Computed values

HSE06+D3(BJ) gives an isolated sheet of ordered Sn0.5Ge0.5S2 an IP of 7.17 eV.

DFT (PBEsol) gives MnNF in Pmn2_1, orthorhombic (uniaxially strained by -1% along [001]) a mean atomic volume of 10.5 Å3/atom.